surface reaction HCHO* → CH2* + O* over Ir(111) at a Me-amd coverage of 2.5 per nm², 1.61 nm² cell, Me-amd: N,N'-dimethylacetamidinate; optB88-vdW//rev-vdW-DF2 (remark: the same calculation in rev-vdW-DF2 missed its lab check on clean surfaces' barriers); activation energy (Ea) relative to the adsorbed reactant state: 1.07 eV; Ea,rev (from separately adsorbed products): 1.08 eV
the reaction SiH2I2* → SiH2I* + I* on Ru/Si-terminated CsCl-type RuSi(110) precovered with 12.3 O per nm², 0.97 nm² cell; rev-vdW-DF2 (remark: this method missed its lab check on clean surfaces' barriers; the surface itself rearranges; the layer rearranges into a lower form than its reference; it may split as it lands; the layer has a lower arrangement that the search missed; counts from the reactant's rearranged layer; the search may have missed a lower arrangement of the layer; may include a further rebuilding of the surface); activation energy (Ea) relative to the adsorbed reactant state: 1.47 eV